## ScNbO₄(110) [P2/c]/BaSnF₆(011̄2) [R3̄] junction
r2SCAN+rVV10 with HSE06 band edges results
band offset VBM(ScNbO₄) − VBM(BaSnF₆): 3.11 eV
band offset CBM(ScNbO₄) − CBM(BaSnF₆): 0.499 eV

## GdScO₃(100) [Pnma]/DyNiSb(110) [F4̄3m] junction
r2SCAN+rVV10 with HSE06 band edges results
remark: 4f levels left out
band offset VBM(GdScO₃) − VBM(DyNiSb): -4.26 eV
band offset CBM(GdScO₃) − CBM(DyNiSb): 1.59 eV

## Sc₂Si₂O₇(110) [C2/m]/Si(100) [Fd3̄m] junction, lattice match 2
r2SCAN+rVV10 with HSE06 band edges results
band offset VBM(Sc₂Si₂O₇) − VBM(Si): -4.43 eV
band offset CBM(Sc₂Si₂O₇) − CBM(Si): 0.839 eV

## CaNb₂O₄(010) [Pbcm]/SrCl₂(111) [Fm3̄m] junction
r2SCAN+rVV10 with HSE06 band edges results
band offset VBM(CaNb₂O₄) − VBM(SrCl₂): 6.62 eV
band offset CBM(CaNb₂O₄) − CBM(SrCl₂): 2.06 eV

## Pnma LaLuO3(111) on P63mc AlN(10-10)
r2SCAN+rVV10 with HSE06 band edges results
band offset VBM(LaLuO₃) − VBM(AlN): -0.341 eV
band offset CBM(LaLuO₃) − CBM(AlN): 0.570 eV

## ZnTe(100) [F4̄3m]/Cu₂CdGeTe₄(001) [I4̄2m] junction
r2SCAN+rVV10 with HSE06 band edges results
band offset VBM(ZnTe) − VBM(Cu₂CdGeTe₄): 0.194 eV
band offset CBM(ZnTe) − CBM(Cu₂CdGeTe₄): 1.70 eV

## AgI(110) [F4̄3m]/NdPdBi(110) [F4̄3m] junction
r2SCAN+rVV10 with HSE06 band edges results
remark: 4f levels left out
band offset VBM(AgI) − VBM(NdPdBi): -1.75 eV
band offset CBM(AgI) − CBM(NdPdBi): 0.311 eV

## NaF(100) [Fm3̄m]/WSe₂(0001) [P6₃/mmc] junction
r2SCAN+rVV10 with HSE06 band edges results
band offset VBM(NaF) − VBM(WSe₂): -3.46 eV
band offset CBM(NaF) − CBM(WSe₂): 3.96 eV

## ScF₃(110) [Pm3̄m]/LaSb₅O₁₂(101̄4) [R3̄m] junction
r2SCAN+rVV10 with HSE06 band edges results
band offset VBM(ScF₃) − VBM(LaSb₅O₁₂): -2.85 eV
band offset CBM(ScF₃) − CBM(LaSb₅O₁₂): 1.24 eV

## ZnSnAs₂(110) [I4̄2d]/Cs₂ZrCl₆(110) [Fm3̄m] junction
r2SCAN+rVV10 with HSE06 band edges results
band offset VBM(ZnSnAs₂) − VBM(Cs₂ZrCl₆): 3.08 eV
band offset CBM(ZnSnAs₂) − CBM(Cs₂ZrCl₆): -1.20 eV

## CaCl₂(010) [Pnnm]/BN(0001) [P6₃/mmc] junction
r2SCAN+rVV10 with HSE06 band edges results
band offset VBM(CaCl₂) − VBM(BN): -2.04 eV
band offset CBM(CaCl₂) − CBM(BN): -0.511 eV

## SrTiO₃(100) [Pm3̄m]/SrHfO₃(010) [Pnma] junction
r2SCAN+rVV10 with HSE06 band edges results
band offset VBM(SrTiO₃) − VBM(SrHfO₃): 0.473 eV
band offset CBM(SrTiO₃) − CBM(SrHfO₃): -1.93 eV

## MgAl₂O₄(100) [Fd3̄m]/BaCu₂O₂(001) [I4₁/amd] junction, lattice match 2
r2SCAN+rVV10 with HSE06 band edges results
band offset VBM(MgAl₂O₄) − VBM(BaCu₂O₂): -2.68 eV
band offset CBM(MgAl₂O₄) − CBM(BaCu₂O₂): 2.00 eV

## Pnma LaAsTe(101) on I-42m Cu2CdSiTe4(001)
r2SCAN+rVV10 with HSE06 band edges results
band offset VBM(LaAsTe) − VBM(Cu₂CdSiTe₄): 0.130 eV
band offset CBM(LaAsTe) − CBM(Cu₂CdSiTe₄): -0.555 eV

## SrS(100) [Fm3̄m]/GdVO₄(110) [I4₁/amd] junction
r2SCAN+rVV10 with HSE06 band edges results
remark: 4f levels left out
band offset VBM(SrS) − VBM(GdVO₄): 2.58 eV
band offset CBM(SrS) − CBM(GdVO₄): 1.54 eV

## Sc₂Te₃(001) [Fddd]/SnO₂(100) [P4₂/mnm] junction
r2SCAN+rVV10 with HSE06 band edges results
band offset VBM(Sc₂Te₃) − VBM(SnO₂): 3.62 eV
band offset CBM(Sc₂Te₃) − CBM(SnO₂): 1.10 eV